Simulation summary

DFT (PBEsol) run on Pb2CdTe3 [C2/m], using the CdHg2Te3 cell parameters finished: mean distance to the nearest neighbour = 3.054 Å, mean distance from the Pb site to its 4 nearest neighbours = 3.146 Å
DFT-LDA run on Ti2LaBaO6 [Fm-3m], applied [001]–[110] shear of +1.12% finished: mean distance to the nearest neighbour = 2.111 Å, shortest distance from La to its first shell of neighbours = 2.749 Å, longest distance from La to its first shell of neighbours = 2.771 Å
DFT (PBEsol) run on Ge9Si [I-4m2], applied [001]–[100] shear of +1.2% finished: mean distance to the nearest neighbour = 2.434 Å, shortest distance from Ge to its first shell of neighbours = 2.408 Å, longest distance from Ge to its first shell of neighbours = 2.460 Å
DFT (PBE) run on Hf2GeSiO8 [I-4], +2% biaxial strain parallel to (100), zero out-of-plane strain finished: mean distance to the nearest neighbour = 1.812 Å, shortest distance from O to its first shell of neighbours = 1.687 Å, longest distance from O to its first shell of neighbours = 1.805 Å